First-principles data

Within DD-RSH-CAM, a potassium atom occupying an aluminum lattice site (K_Al) in gallium aluminum phosphide (GaAl₃P₄) (#215) (ordered alloy) is found to have a minimum K–P interatomic distance in charge state -1 of 2.73 Å, a distance of the K atom from the lattice site, charge -1 of 0.54 Å, a minimum K–P interatomic distance in charge state -2 of 2.79 Å and a distance of the K atom from the lattice site, charge -2 of 0.47 Å.